Computed values

Q: What does r²SCAN shifted to the HSE06 gap give for NaCa2ReO6 in P21/c?
A: The refractive index n for 589 nm light polarised at 8° to the c axis is 2.21, the refractive index along the b axis at 589 nm is 2.26 and the index of refraction at 589 nm approximately perpendicular to the bc-plane is 2.26.

Task: estimate the r²SCAN+rVV10 shifted to the HSE06 gap result for monoclinic PtGe2Te2S2 in #12.
Answer: refractive index n for 589 nm light polarised at 40° to the c axis 4.11, refractive index along the b axis at 589 nm 4.73 and refractive index at 589 nm in a direction 12° from the a axis 6.05

Q: What does r²SCAN shifted to the HSE06 gap give for rhombohedral WPuO6 in #148?
A: The ordinary refractive index at 589 nm is 2.85 and the refractive index nc at 589 nm is 2.78.

Q: What does r²SCAN shifted to the HSE06 gap give for monoclinic PuCaLiO5 in #15?
A: The refractive index along the b axis at 589 nm is 2.19, the refractive index n for 589 nm light polarised at 53° to the c axis is 2.19 and the refractive index at 589 nm in a direction 29° from the a axis is 2.22.

Q: What does r²SCAN shifted to the HSE06 gap give for trigonal Pb3Zn3WO14P2 in #150?
A: The ordinary refractive index at 589 nm is 2.06 and the refractive index nc at 589 nm is 2.04.

Task: estimate the r²SCAN shifted to the HSE06 gap result for triclinic Sn2B2O5 in #1.
Answer: index of refraction at 30° to the b-axis for a wavelength of 589 nm 2.13, refractive index n for 589 nm light polarised at 47° to the c axis 2.14 and refractive index at 589 nm in a direction 47° from the a axis 2.16

Q: What does r²SCAN shifted to the HSE06 gap give for monoclinic Ca5As4P4 in #12?
A: The refractive index n for 589 nm light polarised at 8° to the c axis is 3.40, the index of refraction at 589 nm approximately perpendicular to the bc-plane is 3.65 and the refractive index along the b axis at 589 nm is 3.67.

Task: estimate the r²SCAN+rVV10 shifted to the HSE06 gap result for rhombohedral SmHCl2 in #160.
Answer: ordinary refractive index at 589 nm 2.05 and refractive index nc at 589 nm 1.90

Q: What does r²SCAN+U shifted to the HSE06 gap give for triclinic V2MnTeO7 in #2?
A: The index of refraction at 48° to the b-axis for a wavelength of 589 nm is 2.11, the refractive index at 589 nm in a direction 34° from the a axis is 2.22 and the refractive index n for 589 nm light polarised at 50° to the c axis is 2.34.

Q: What does r²SCAN+U+rVV10 shifted to the HSE06 gap give for LiTlFe2Br8 in C2/m?
A: The refractive index at 589 nm in a direction 18° from the a axis is 2.11, the index of refraction at 3° to the b-axis for a wavelength of 589 nm is 2.13 and the refractive index n for 589 nm light polarised at 10° to the c axis is 2.18.

Q: What does r²SCAN+U shifted to the HSE06 gap give for monoclinic FeSeO4F in #15?
A: The refractive index n for 589 nm light polarised at 3° to the c axis is 1.85, the refractive index along the b axis at 589 nm is 1.91 and the index of refraction at 589 nm approximately perpendicular to the bc-plane is 1.92.

Task: estimate the r²SCAN shifted to the HSE06 gap result for monoclinic TiAgCsO3 in #15.
Answer: refractive index at 589 nm in a direction 4° from the a axis 1.97, refractive index along the b axis at 589 nm 1.99 and n(589 nm) nearly ⊥ ab 2.00

Q: What does r²SCAN+rVV10 shifted to the HSE06 gap give for Cs3Hf2P5S18 in Cc?
A: The n(589 nm) for E ⊥ bc is 2.22, the refractive index along the b axis at 589 nm is 2.23 and the refractive index nc at 589 nm is 2.36.

Q: What does r²SCAN shifted to the HSE06 gap give for FeGa2Se4 in I-4?
A: The ordinary refractive index at 589 nm is 2.55 and the refractive index nc at 589 nm is 2.53.

Task: estimate the r²SCAN shifted to the HSE06 gap result for KLiU2S4 in Cmcm.
Answer: refractive index n along [100] at λ = 589 nm 1.43, refractive index along the b axis at 589 nm 1.80 and refractive index nc at 589 nm 2.22

Task: estimate the r²SCAN+rVV10 shifted to the HSE06 gap result for triclinic C12H9Br2NO2S in #2.
Answer: refractive index at 589 nm in a direction 50° from the a axis 1.75, refractive index at 589 nm in a direction 40° from the a axis 1.80 and refractive index n for 589 nm light polarised at 42° to the c axis 2.04

Q: What does r²SCAN+U shifted to the HSE06 gap give for Mn3O4F2 in P21/c?
A: The refractive index along the b axis at 589 nm is 3.01, the refractive index at 589 nm in a direction 30° from the a axis is 3.20 and the refractive index n for 589 nm light polarised at 53° to the c axis is 5.61.

Task: estimate the r²SCAN shifted to the HSE06 gap result for Gd4Si2O7Se3 in I41/amd.
Answer: ordinary refractive index at 589 nm 2.34 and refractive index nc at 589 nm 2.33

Q: What does r²SCAN+rVV10 shifted to the HSE06 gap give for triclinic C15H14Cl2CuN6O2 in #2?
A: The refractive index n for 589 nm light polarised at 37° to the c axis is 1.64, the index of refraction at 13° to the b-axis for a wavelength of 589 nm is 1.86 and the refractive index n for 589 nm light polarised at 53° to the c axis is 1.87.

Task: estimate the r²SCAN shifted to the HSE06 gap result for Ba4Ti2IrO10 in Cmce.
Answer: refractive index n along [100] at λ = 589 nm 2.16, refractive index along the b axis at 589 nm 2.22 and refractive index nc at 589 nm 2.29

Q: What does r²SCAN+U+rVV10 shifted to the HSE06 gap give for KMgTiCl6 in C2/c?
A: The refractive index n for 589 nm light polarised at 31° to the c axis is 1.72, the refractive index at 589 nm in a direction 31° from the a axis is 1.74 and the refractive index along the b axis at 589 nm is 1.74.

Task: estimate the r²SCAN+U+rVV10 shifted to the HSE06 gap result for monoclinic CrGdCl6 in #5.
Answer: refractive index n for 589 nm light polarised normal to (001) 1.86, refractive index n along [100] at λ = 589 nm 1.90 and refractive index along the b axis at 589 nm 1.91

Task: estimate the r²SCAN shifted to the HSE06 gap result for monoclinic LaNa9Si4S12 in #5.
Answer: n(589 nm) for E ⊥ bc 2.08, refractive index nc at 589 nm 2.18 and refractive index along the b axis at 589 nm 2.18

Q: What does r²SCAN+rVV10 shifted to the HSE06 gap give for monoclinic BiLaCs2Se4 in #10?
A: The n(589 nm) nearly ⊥ ab is 2.66, the refractive index at 589 nm in a direction 6° from the a axis is 2.89 and the refractive index along the b axis at 589 nm is 2.98.

Task: estimate the r²SCAN+rVV10 shifted to the HSE06 gap result for monoclinic Tl3RbBr6 in #14.
Answer: refractive index at 589 nm in a direction 12° from the a axis 2.18, refractive index n for 589 nm light polarised at 18° to the c axis 2.26 and refractive index along the b axis at 589 nm 2.42

Task: estimate the r²SCAN shifted to the HSE06 gap result for monoclinic Hf2ON2 in #5.
Answer: refractive index n for 589 nm light polarised at 33° to the c axis 2.54, refractive index along the b axis at 589 nm 2.66 and refractive index at 589 nm in a direction 15° from the a axis 2.68

Q: What does r²SCAN+rVV10 shifted to the HSE06 gap give for orthorhombic Rb3P11 in #60?
A: The refractive index n along [100] at λ = 589 nm is 2.41, the refractive index along the b axis at 589 nm is 2.57 and the refractive index nc at 589 nm is 2.60.

As measured, Mn2O3 (Ia-3) has a refractive index of 2.33 (at 589 nm, only one index listed). As measured, Mn2O3 (phase not stated) has a refractive index of 2.33 (at 589 nm).
Task: estimate the r²SCAN+U shifted to the HSE06 gap result for rhombohedral manganese(III) oxide in #148.
Answer: ordinary refractive index at 589 nm 3.02 and refractive index nc at 589 nm 3.00

Task: estimate the r²SCAN shifted to the HSE06 gap result for Y(CH3ON)2(HCO2)3 in C2.
Answer: refractive index at 589 nm in a direction 24° from the a axis 1.59, refractive index n for 589 nm light polarised at 43° to the c axis 1.63 and refractive index along the b axis at 589 nm 1.63

Q: What does r²SCAN shifted to the HSE06 gap give for orthorhombic PuPa3N7 in #63?
A: The refractive index n along [100] at λ = 589 nm is 3.59, the refractive index along the b axis at 589 nm is 3.73 and the refractive index nc at 589 nm is 3.96.

Task: estimate the r²SCAN+rVV10 shifted to the HSE06 gap result for tetragonal VNa2CsSe4 in #121.
Answer: ordinary refractive index at 589 nm 2.79 and refractive index nc at 589 nm 2.87

Task: estimate the r²SCAN shifted to the HSE06 gap result for Ba3AgSbO6 in R-3c.
Answer: ordinary refractive index at 589 nm 1.98 and refractive index nc at 589 nm 2.03